DFT-r2SCAN run on MgMo3B8 (C2/m, No. 12) (remark: the magnetic order is undecided) finished: largest atomic magnetic moment = 0.33 μ_B, magnetization = 0.00 T, magnitude of the spin polarization at the Fermi level = 0.00 %, energy of the lowest non-ferromagnetic order relative to the ferromagnetic state = -3 meV per magnetic atom
r2SCAN+U run on Mg24CrV5O30 (P-1, No. 2) finished: bulk modulus B = 170 GPa